With RPBE//rev-vdW-DF2, we obtain for BCl2* → BCl* + Cl* on Ir(111) an activation barrier relative to the adsorbed reactant of 0.08 eV. Calculations on an F atom (in C2H6FSi; bonded to Si, and to Al of the surface) of reacted SiMe3F (split into C2H6FSi (on Al and O) and CH3 (on Al)) on bare α-Al2O3(0001) (coverage 0.73 per nm²) with r²SCAN on r²SCAN+rVV10 geometries (remark: other products may be lower) yield a Bader charge on F in the ground state of -0.89 e, an atoms-in-molecules (AIM) charge on F with the core vacancy present and its charge counted of -0.08 e and a Bader electrons gained by the adsorbate upon core-hole creation (overestimates the charge transfer) of 0.13. Calculations on the gas-phase dissociative ionization e⁻ + MoCl3(NEt2) → MoCl3 + NEt2⁺ (rearranged) + 2 e⁻ with r²SCAN-D4//ωB97X-D3(BJ) (remark: not checked against measurements) yield a reaction threshold energy from thermochemistry at 0 K of 8.15 eV. With rev-vdW-DF2, we obtain for Al(C2H5)(EtCp) adsorbed on Al/Ir-terminated IrAl(110) (remark: this method missed its lab check) a formation energy relative to Al(s), CH4(g) and H2(g) of 5.11 eV. Calculations on scission of surface-bound CHCHCHCO into surface-bound CHCHCH and CO on Rh(211) with r²SCAN+rVV10//rev-vdW-DF2 (remark: the same calculation in rev-vdW-DF2 missed its lab check; the slab's lower magnetic state isn't used) yield an activation barrier relative to the adsorbed reactant of 0.68 eV. With HSE06 ΔSCF on r²SCAN+rVV10 geometries, we obtain for a Se atom (in Cl2HHfSe; bonded to H and Hf; accepting an H bond from O) of the adsorbed product of the step O-HfCl3* + H2Se → O-HfCl2(SeH)* + HCl (earlier: HfCl4 binds at O-H and loses Cl as HCl) on α-cristobalite SiO2(101) surface with 4.9 single silanol groups per nm² (coverage 0.61 × 10¹⁴ cm⁻²) (remark: not checked against measurements; the product may have lower forms) an EB(Se 3d5/2) − EB(Se 3d5/2 of Se bonded to 2 H in gas-phase H2Se) of -2.06 eV. Calculations on XeF2 adsorbed on bare AlN(10-10) (coverage 1.08 per nm², reacted: split into Xe (on Al) and 2 × F (on Al), 2 Xe-F bonds opened) with r²SCAN+rVV10 (remark: not checked against measurements) yield an E_ads for reactive adsorption from the gas phase (negative if exothermic) of -7.11 eV. With harmonic transition-state theory on optB88-vdW//rev-vdW-DF2, we obtain for scission of surface-bound MoO(CH3)Cl into surface-bound MoOCl and CH3 on Mo(110) (remark: the same calculation in rev-vdW-DF2 missed its lab check on barriers; an earlier saddle may be higher) a log10 of the forward rate constant in s⁻¹ at 200 °C of 12.1, a log10 of the forward rate constant in s⁻¹ at 300 °C of 12.2, a log10 of the forward rate constant in s⁻¹ at 400 °C of 12.3 and a base-10 logarithm of the per-site reverse rate constant in s⁻¹ at 300 °C and unit coverages of 6.9. Calculations on the reaction PH3(g) → PH2* + H* (dissociative adsorption; PH2 goes to the Si atom and H to the C atom) at two bonded surface atoms (bare Si and bare C) on 4H-SiC(11-20) that is otherwise covered with H (1.07 nm² surface cell) with transition-state theory on rev-vdW-DF2//r²SCAN+rVV10 (remark: r2SCAN+rVV10 missed its lab check on barriers) yield a decadic logarithm of the rate per available site in 1/s, from the gas phase over the barrier, at 1 Torr and 1100 °C of 3.6, a decadic logarithm of the rate per available site in 1/s, from the gas phase over the barrier, at 1 Torr and 1350 °C of 3.6, a decadic logarithm of the rate per available site in 1/s, from the gas phase over the barrier, at 1 Torr and 1600 °C of 3.6, a common logarithm of the rate constant in s⁻¹ for the adsorbed reactant to cross the barrier at 1100 °C of 11.5, a common logarithm of the rate constant in s⁻¹ for the adsorbed reactant to cross the barrier at 1350 °C of 11.8 and a common logarithm of the rate constant in s⁻¹ for the adsorbed reactant to cross the barrier at 1600 °C of 12.0. Calculations on interstitial O in amorphous In-Ga-Zn oxide (In:Ga:Zn = 5:1:3) (at a site where it rests at charge 0 as a peroxide ion, with O bonded to Zn at 2.02 Å, Zn at 2.10 Å, In at 2.23 Å, and O bonded to Zn at 2.00 Å, In at 2.31 Å) with DD-PBE0 (remark: a learned potential made the glass; not checked against measurements, and a related check on crystals missed; one site in one model) yield a transition level ε(2-/0) measured down from the CBM of 1.17 eV and a transition level ε(2-/0) measured from the VBM of 1.67 eV. With r²SCAN+rVV10, we obtain for BuOH adsorbed on Ru(0001), with a full layer of H in fcc hollows (associative (non-dissociative) adsorption at 0.99 nm⁻²) (remark: not checked against measurements) an E_slab+ads − E_slab − E_ads,free of -0.56 eV. Calculations on the reaction F* + BuSH → SBu* + HF (BuSH = butanethiol) on non-crystalline HfO2 with an areal fluorine density of 6.7 atoms nm⁻² (1.19 nm² supercell) with r²SCAN+rVV10 (remark: one patch of a glass that a learned potential made; other bonds change too; the slab has a lower form) yield a length of the new S-Hf bond in the product of 2.74 Å. Calculations on F on C's site in C in Fd-3m (charge -1, spin 1, about C3v symmetry, nucleus: F with 1 C at 1.33 Å, part of the defect, 2.02 Å from the atom with the most spin) with r²SCAN on HSE06 geometries yield a N↑ − N↓ in the atom's Voronoi cell of 0.127 electrons. Calculations on the reaction MoO2Cl2 → MoO2Cl* + Cl* at a full inhibitor layer of pivalic acid (bound by tBuCOOH → C5H9O2* + ½ H2; 3.9 per nm²) on clean TiN (100) facet (cell footprint 1.78 nm², gas pressure set to 10 Pa) with transition-state theory on optB88-vdW//r²SCAN+rVV10 (remark: not checked against measurements; its electronic state is in doubt; the adsorbed precursor is ionized, so this holds only at about one per cell; the reference layer relaxed to a lower form; with estimated vibrations) yield an Arrhenius activation energy at 400 °C, relative to the adsorbed state of 2.00 eV, a log10 k_fwd (k_fwd in s⁻¹, adsorbed reactant) at 400 °C of -4.4 and a lg(rf / s⁻¹) per site, reverse reaction excluded, T = 400 °C of -12.6. With DFT-PBEsol, we obtain for wurtzite ZnO with substitutional Na on 4.17% of cations, charge-compensated by O vacancies on 2.08% of the O sublattice (no applied stress, one SQS realization with cell contents Zn46Na2O47) (remark: the same calculation in r2SCAN+rVV10 missed its lab check) a basal-plane high-frequency permittivity ε∞,11, 3 ∥ c of 5.21 and an ε∞,∥ of 5.21. With ωB97M-V//ωB97X-D3(BJ), we obtain for the polar dissociation of an isolated TaF5(AsH3) molecule to TaF5⁻ and AsH3⁺ by electron impact (remark: not checked against measurements) a reaction threshold energy from thermochemistry at 0 K of 8.96 eV. With r²SCAN+rVV10, we obtain for Al0.83Sc0.17N (wurtzite), La content 2.08% of cation sites (no applied stress, one SQS realization with cell contents Al39Sc8LaN48) a mean BEC of Al perpendicular to c of 2.59 e, a mean Born effective charge of aluminum parallel to the c axis of 2.73 e, a mean BEC of La perpendicular to c of 3.79 e, a mean Born effective charge of lanthanum parallel to the c axis of 3.86 e, a mean BEC of Sc perpendicular to c of 3.00 e and a mean Born effective charge of scandium parallel to the c axis of 3.18 e. With a collision-limit estimate on ωB97M(2)//PBE0-D3(BJ), we obtain for the gas-phase reaction WF5(SH) → WF5 + SH (remark: not checked against measurements) a common logarithm of an upper bound on the high-pressure-limit rate constant in s⁻¹ at 200 °C of -7.6, a common logarithm of an upper bound on the high-pressure-limit rate constant in s⁻¹ at 300 °C of -3.1 and a common logarithm of an upper bound on the high-pressure-limit rate constant in s⁻¹ at 400 °C of 0.0. Calculations on the first intermediate in the aqueous cleavage of the Si-O bond of SiF3-OSiH3 (a cluster model of SiO2) by H3PO4 with H3O⁺ (3 further explicit waters, etchant at 1 mol/L, its parts already together, associative path; at this point: adduct) with ωB97M-V/SMD//B3LYP-D4 yield a Wiberg bond order (WBO) of the silicon–oxygen bond to the leaving group of 0.67, a q_IAO(central Si) of 2.02 e and an IAO charge q(O) of the leaving atom of -0.99 e. Calculations on indium on the boron site in freestanding monolayer h-BN with r²SCAN+rVV10 yield a ground-state charge for electron chemical potential at midgap of -1 e. Calculations on the perovskite modification of SrZrO3 ((001)-oriented film under +2% biaxial strain, Pnma phase) with r²SCAN+rVV10 (remark: not checked against measurements) yield an energy cost of straining the stress-free cell of 52.0 meV per formula unit and a mean in-plane stress σ∥ (tension positive) of 6.1 GPa. With DFT-r2SCAN, we obtain for an O atom (bonded to 2 Ga and 1 Zn; 3.00 Å from the defect) at an O vacancy holding one H (charge +1; as H on metal; the missing O was bonded to 1 In, 1 Ga and 2 Zn; nearest metals Zn at 2.0 Å, Zn at 2.0 Å, Ga at 2.2 Å, In at 2.9 Å and Zn at 3.1 Å) in amorphous In-Ga-Zn oxide (In:Ga:Zn = 2:1:2) (remark: such values missed their lab check; a learned potential made the glass; includes a lasting rearrangement of the glass) a ¹⁷O quadrupolar coupling constant C_Q of 5.55 MHz and a ηQ of 0.35. With HSE06 ΔSCF on r²SCAN geometries, we obtain for a random atom in low-density a-InGaZnO4 model with ρ = 5.24 g·cm⁻³ (in the absence of defects) (remark: not checked against measurements; a learned potential made the glass) a site-averaged oxygen 1s core-electron binding energy shift (ΔCEBE) for the 4 sites bonded to 1 gallium and 2 zinc atoms, relative to the oxygen mean in the defect-free film of -0.07 eV, a site-averaged oxygen 1s core-electron binding energy shift (ΔCEBE) for the 3 sites bonded to 2 indium and 1 gallium atoms, relative to the oxygen mean in the defect-free film of -0.04 eV, a site-averaged oxygen 1s core-electron binding energy shift (ΔCEBE) for the 7 sites bonded to 2 indium and 2 zinc atoms, relative to the oxygen mean in the defect-free film of -0.24 eV, a site-averaged oxygen 1s core-electron binding energy shift (ΔCEBE) for the 6 sites bonded to 1 indium and 2 gallium atoms, relative to the oxygen mean in the defect-free film of 0.31 eV, a site-averaged O 1s CLS in 1 In + 1 Ga + 1 Zn coordination (13 sites, site BE minus mean O BE in the defect-free film) of -0.15 eV and a site-averaged O 1s CLS in 1 In + 1 Ga + 2 Zn coordination (3 sites, site BE minus mean O BE in the defect-free film) of 0.21 eV. Calculations on a C atom occupying an O lattice site (C_O) in β-gallium(III) oxide (oxygen site having 3 gallium neighbours, mean distance 1.91 Å, excess of spin-up over spin-down worth 0 μB at charge +2 and 1 μB at charge +1, charge +1 relaxed to a metastable form) with HSE06 + one-dimensional multiphonon theory (remark: one charge is never the lowest (negative U); from an extrapolated curve; such values missed their lab check badly, and real capture can be far faster) yield a direct multiphonon electron capture cross-section at 300 K, charge state +2 of 6e-14 cm², a direct multiphonon electron capture cross-section at 150 K, charge state +2 of 1.3e-13 cm², a direct multiphonon electron capture cross-section at 450 K, charge state +2 of 3.6e-14 cm², an electron capture coefficient Cn at 300 K by direct multiphonon capture, initial charge state +2 of 1.4e-06 cm³/s and an Eσ for electron capture near 300 K, initial charge state q = +2 of -0.03 eV.